First-principles data

[HSE06] wurtzite GaN in P63mc, no. 186, Mn-F pair (Mn_Ga–F_i), charge +2, spin 1/2, about Cs symmetry, nucleus: Ga with 4 N at 1.92 to 2.01 Å, 3.04 Å from the atom with the most spin, mean of 2 alike (remark: may be spin-contaminated): ⁶⁹Ga nuclear quadrupole coupling eQV_zz/h = 25.0 MHz, electric field gradient asymmetry parameter = 0.21, site spin magnetisation (Voronoi-cell integration) = 0.005 electrons, l = 0 projected spin population in the atom's PAW sphere = 0.002 electrons, p-orbital spin population in the atom's PAW sphere = 0.004 electrons